Q: What does r2SCAN+rVV10 give for an otherwise bare In2O3(111) slab in the bixbyite structure carrying 3.4 adsorbed HCl per nm² (1.78 nm² supercell)?
A: The highest occupied energy level of the slab with respect to vacuum is -7.02 eV and the lowest empty electronic level of the slab, measured from vacuum is -5.52 eV.